Computed values

Task: estimate the HSE06 result for CsLaSnI6 in P312.
Answer: theoretical least direct gap 3.44 eV, theoretical band gap with spin-orbit coupling 3.19 eV and theoretical least direct gap with spin-orbit coupling 3.20 eV